Q: What does HSE03 give for a free-standing 2D crystal of Bi2GeSeTe3 (two monolayers stacked with a 180° twist, selenium above deeper-lying tellurium) (remark: doubtful: it includes the strain energy of another functional's geometry)?
A: The bilayer E_bind per unit area is -0.021 J m-2.

Q: What does PBE+D3(BJ) give for a free-standing 2D crystal of indium(II) selenide (two monolayers in the same orientation, selenium above indium)?
A: The bilayer E_bind per unit area is 0.300 J m-2.